[r2SCAN+rVV10] vacuum-separated ZrO₂ (100) slab containing 6 cation layers and constructed from the monoclinic structure (space group P21/c), bare (remark: not checked against measurements): mean cation Bader charge Q_B in cation layer 1 from the surface, averaged over the upper and lower faces = 2.58 e, mean cation Bader charge Q_B in cation layer 2 from the surface, averaged over the upper and lower faces = 2.66 e, mean cation Bader charge Q_B in cation layer 3 from the surface, averaged over the upper and lower faces = 2.67 e
[r2SCAN+rVV10] slab model of the orthorhombic Pca21 Hf₀.₅Zr₀.₅O₂ (100) surface (free-standing, 6 cation layers), polar axis c, Hf and Zr in alternate planes, with 1 HF taken up on each face per 26 Å² cell (remark: not checked against measurements): ⟨q_Bader⟩ of cations in cation layer 1 (numbered from the surface that P points to) = 2.67 e, ⟨q_Bader⟩ of cations in cation layer 2 (numbered from the surface that P points to) = 2.67 e, ⟨q_Bader⟩ of cations in cation layer 3 (numbered from the surface that P points to) = 2.67 e, ⟨q_Bader⟩ of cations in cation layer 4 (numbered from the surface that P points to) = 2.67 e, ⟨q_Bader⟩ of cations in cation layer 5 (numbered from the surface that P points to) = 2.67 e, ⟨q_Bader⟩ of cations in cation layer 6 (numbered from the surface that P points to) = 2.67 e